PET-MAD-S 1.6 (machine-learned potential) run on Ag1 Cs1 F5 K1 (Pmmm) finished: shear modulus (Hill average) = 6.39 GPa, Young's modulus (Hill average) = 17.50 GPa, highest zone-centre vibration of the computed cell = 516.8 cm⁻¹, Poisson's ratio (Hill average) = 0.370, longitudinal speed of sound in a polycrystal = 2.818 km/s, transverse speed of sound in a polycrystal = 1.279 km/s